Calculated properties

| Compound | Space group | Case | Theory | Result |
|---|---|---|---|---|
| Nd4SmTbTa2N8 | C2/m, no. 12 | - | DFT-r2SCAN | crystal density 9.77 g/cc; decomposition energy ΔEd (compound minus competing phases) 55 meV atom⁻¹; total density of states (TDOS) at EF 0.24 per eV per atom |
| LiPa3O8 | Pm-3m, no. 221 | gap: HSE06, wavelength: 589, thickness: 500 | an independent-particle absorption spectrum (r2SCAN, shifted to HSE06's gap) | calculated absorption onset relative to the band gap 0.70 eV; RI at 589 nm 2.28; Δn at 589 nm 0.000 |